{"compound": "amorphous SiOₓ (x = 1.75) containing one interstitial Ir atom", "system": "mean over cells' lowest sites", "method": "PBEsol on r2SCAN geometries", "remark": "not checked against measurements; the glass is a bond-switching model; a charge between them is left out, as it didn't stay on the guest; inside a band", "transition level (+/3+) above Ev [eV]": -0.28}
{"compound": "a-In-Ga-O (cation ratio In:Ga = 1:5)", "system": "Ga atom (bonded to 5 O at 1.83 to 2.05 Å), defect-free, quenched sample 7", "method": "r2SCAN with semicore states", "remark": "such values missed their lab check; a learned potential made the glass", "⁷¹Ga quadrupolar coupling constant C_Q [MHz]": 22.3}
{"compound": "amorphous Ga-Zn oxide (Ga:Zn = 2:1)", "system": "O atom (neighbours Ga at 1.86 Å (which has 4 O), Ga at 1.89 Å (4 O), Ga at 2.00 Å (4 O); 2.58 Å from the defect) at an O vacancy holding one H (charge +1; as H on metal; the missing O was bonded to 2 Ga and 1 Zn; nearest metals Ga at 1.7 Å, Zn at 1.8 Å, Ga at 3.0 Å, Zn at 3.3 Å and Ga at 3.5 Å)", "method": "LAK ΔSCF on r2SCAN geometries", "remark": "not checked against measurements; a learned potential made the glass; without the cell's charged background, about 0.2 eV higher per unit of positive charge", "XPS chemical shift ΔEb of the O 1s level relative to its mean in the defect-free film [eV]": 0.19}
{"compound": "V_O defect in the interface region of GeO₂ on Ge(110)", "system": "0.6 Å into the amorphous GeO2 from interface 1, at a site bonded to 2 Ge", "method": "DFT-HSE06", "remark": "one site in one model; this method missed its lab check", "Fermi contact coupling of 73Ge at the atom carrying the most spin, charge state +1 [MHz]": -177.8}
{"compound": "anatase TiO2", "space_group": "I41/amd", "system": "Fe on Ti's site, net spin 4 μB at charge 0 and 5 μB at charge -1", "method": "DFT-r2SCAN", "remark": "this method missed its lab check", "acceptor level (-/0) above Ev [eV]": 1.02, "acceptor level (-/0) below Ec [eV]": 1.50}
{"compound": "silicon substituted on a Ti site at the CSL interface between C54-type TiSi₂(001) and N-terminated wurtzite AlN(0001̄)", "system": "substituting on the most compressed Ti site, one antisite atom per 0.79 nm², matched at 4:9 surface cells, rotated by 0.1°, AlN strained by 2.5% and 1.9%, with a the shortest axis and c the longest", "method": "DFT-r2SCAN", "remark": "not checked against measurements; an idealized interface, with no sites tried inside the AlN", "bulk-to-segregation-site energy difference for the solute, substitutional in bulk TiSi₂ as reference (negative = exothermic segregation) [eV]": -2.92}
{"compound": "alpha-quartz silica", "space_group": "P3₂21", "system": "carbon-carbon pair (C(Si)–C(Si)), in its lowest form at each charge", "method": "DFT-r2SCAN", "remark": "the supercell may bias an open shell's anisotropy; not checked against measurements", "P_min (q = +1, EF at VBM), lowest principal value of the elastic dipole tensor Pij (P > 0 for expansion) [eV]": -9.9, "median eigenvalue of Pij for q = +1 and EF = Ev (positive = lattice expansion) [eV]": -3.8, "largest elastic dipole eigenvalue at charge +1, Fermi energy at the valence-band maximum (positive if the lattice expands) [eV]": -0.1}
{"compound": "zinc-blende InP", "space_group": "F-43m", "system": "S on P's site next to a vacancy of In, in its lowest form at each charge", "method": "DFT-HSE06", "double acceptor level (2-/-) above Ev [eV]": 0.70, "pressure dependence of the (-1/-2) level above EV, d(ET − EV)/dP [meV/GPa]": -32, "pressure coefficient of EC − ε(-1/-2) [meV/GPa]": 121}
{"compound": "β-gallium oxide", "space_group": "C2/m", "system": "carbon interstitial (Cᵢ)", "method": "DFT-HSE06", "r_min(C–O), charge state q = -1 [angstrom]": 1.31, "r_min(C–O), charge state q = -2 [angstrom]": 1.39}
{"compound": "gas-phase ligand exchange Ru(EtCp)(dmpd) + AlCl3 → Ru(dmpd)Cl + Al(EtCp)Cl2", "system": "dmpd: 2,4-dimethylpentadienyl", "method": "transition-state theory with Eckart tunneling on ωB97M-V//ωB97X-D3(BJ)", "remark": "not checked against measurements; in ωB97M-V at 300 °C it's limited by the products' separation, so only an upper bound; a lower saddle may exist; the pair may be trapped as a complex", "log10(k∞/cm³ molecule⁻¹ s⁻¹) at 100 °C": -36.1, "log10(k∞/cm³ molecule⁻¹ s⁻¹) at 200 °C": -30.1, "log10(k∞/cm³ molecule⁻¹ s⁻¹) at 300 °C": -26.2, "log10(k∞/cm³ molecule⁻¹ s⁻¹) at 400 °C": -23.5}
{"compound": "polar Pca2₁ Hf₀.₅Zr₀.₅O₂ with cation-site fractions of 12.5% Sc and 6.25% W", "system": "stress-free, one quasi-random Hf13Zr13Sc4W2O64 cell, uniform polarization reversal with oxygen crossing the cation planes, through Pbcm", "method": "r2SCAN+rVV10", "remark": "this method missed its lab check; real films switch at far lower fields", "forward intrinsic coercive field (maximum-slope estimate from the switching path) [MV/cm]": 16.7, "intrinsic coercive field from max. dE/dP along the path, backward switching [MV/cm]": 16.5}
{"compound": "aqueous cleavage of the Si-O bond of SiH(SiH3)2-OH (a cluster model of silicon) by OH⁻", "system": "3 further explicit waters, etchant at 1 mol/L, associative path", "method": "r2SCAN-D4/SMD//B3LYP-D4", "remark": "this method missed its lab check; the change with temperature is unreliable", "per-bond log10 TST rate (rate in s⁻¹) for 1 M etchant at T = 80 °C": 4.8}
{"compound": "a-In-Zn-O (cation ratio In:Zn = 1:2)", "system": "O atom (bonded to 1 In and 3 Zn; 2.99 Å from the defect) at an O vacancy (charge 0; the missing O was bonded to 2 In and 1 Zn; nearest metals In at 1.6 Å, Zn at 1.6 Å, In at 2.1 Å, Zn at 2.9 Å and Zn at 3.2 Å)", "method": "LAK on r2SCAN geometries", "remark": "such values missed their lab check; a learned potential made the glass; the sign means little, as η is near 1", "¹⁷O NMR quadrupolar coupling parameter C_Q [MHz]": 1.16}
{"compound": "amorphous InGaZnO₄ cooled from the melt at 270 K/ps", "system": "O atom (neighbours Ga at 1.80 Å (which has 4 O), Ga at 1.91 Å (5 O), In at 2.18 Å (5 O); 1.93 Å from the defect) at an O vacancy (charge +2; the missing O was bonded to 1 In, 2 Ga and 1 Zn; nearest metals Ga at 2.1 Å, In at 2.2 Å, Ga at 2.3 Å, Zn at 2.4 Å and Ga at 3.6 Å)", "method": "LAK with a full core hole on r2SCAN geometries", "remark": "such values missed their lab check; a learned potential made the glass", "shift in the O K-edge absorption threshold with respect to the same atom without the defect [eV]": 0.12, "centre-of-gravity shift of the O K-edge absorption spectrum with respect to the same atom in the defect-free cell [eV]": -0.94}
{"compound": "a-In-Zn-O (cation ratio In:Zn = 5:1)", "system": "In atom (with a share of the trapped electrons; neighbours O at 2.06, 2.13, 2.16 and 2.21 Å; nearest metal In at 3.02 Å; 2.19 Å from the defect) at an O vacancy (charge 0; the missing O was bonded to 3 In; nearest metals In at 1.8 Å, In at 1.9 Å, In at 2.2 Å, Zn at 3.4 Å and Zn at 3.5 Å)", "method": "r2SCAN ΔSCF", "remark": "not checked against measurements; a learned potential made the glass; it may ionize in a larger cell; includes a lasting rearrangement of the glass", "XPS chemical shift ΔEb of the In 3d level relative to its mean in the defect-free film [eV]": 0.25}
{"compound": "gas-phase abstraction reaction of B(CH₃)₃ with CH₃ to give B(CH₂)(CH₃)₂ and CH₄", "method": "transition-state theory with Eckart tunneling on PBE0-D3(BJ)//ωB97X-D3(BJ)", "log10(k∞/cm³ molecule⁻¹ s⁻¹) at 100 °C": -15.8, "log10(k∞/cm³ molecule⁻¹ s⁻¹) at 200 °C": -15.2, "log10(k∞/cm³ molecule⁻¹ s⁻¹) at 300 °C": -14.8, "log10(k∞/cm³ molecule⁻¹ s⁻¹) at 400 °C": -14.4}